Calculated properties

Formula & Symmetry & Theory & Average volume per atom [Å³/atom] \\
\hline
AuCuMgSc & F$\bar{4}$3m & r²SCAN & 17.2 \\